formula, space group, functional, remark, result
Pb4SSe2Te, Fmmm, PBEsol, -, reflectance at 589 nm 61.64 %; refractive index at 589 nm 5.972; refractive index at 193 nm 1.346; extinction coefficient at 193 nm 1.382
VSnO4, Pmn21, TM, doubtful: it includes the strain energy of another functional's geometry, formation energy -2.02 eV/atom